Simulation summary

BiSbTe3 (space group R3m, no. 160) was studied in PBE+D3(BJ), where its a-axis length equals 4.320 Å, its lattice parameter c equals 30.02 Å, its mass per unit volume equals 7.327 g/cc, its average nearest-neighbor distance ⟨d_NN⟩ equals 3.057 Å and its avg. interlayer spacing equals 10.01 Å.